HSE06 on r2SCAN+rVV10 geometries run on polar orthorhombic (Pca21) Hf0.5Zr0.5O2 with Sr on 6.25% of the cation sites and compensating vacancies on 3.12% of the O sites, (001) film at 0% biaxial strain, one quasi-random Hf15Zr15Sr2O62 cell, uniform polarization reversal with oxygen crossing the cation planes, through Pbcm finished: calculated bandgap (at the transition state) = 5.0 eV
HSE06 on r2SCAN+rVV10 geometries run on SrO in the rock-salt structure with Mg occupying 2 of the 16 Sr sites in the cell, single quasirandom supercell with Cm symmetry at zero stress (remark: not checked against measurements) finished: calculated bandgap = 5.0 eV
HSE06 on r2SCAN+rVV10 geometries run on polar orthorhombic ZrO2 (space group 29) with cation-site Lu at 6.25% and compensating O vacancies on 1.56% of the O sublattice, (111) film, 0% biaxial strain, Zr30Lu2O63 SQS cell, homogeneous polarization switching via Pbcm with O crossing the cation planes finished: calculated bandgap (at the transition state) = 4.7 eV
HSE06 on r2SCAN+rVV10 geometries run on polar orthorhombic HfO2 with Sn substituting for 6.25% of the cations, (001) film, -2% biaxial strain, Hf30Sn2O64 SQS cell, homogeneous polarization switching via Pbcm with O crossing the cation planes finished: calculated bandgap (at the transition state) = 5.5 eV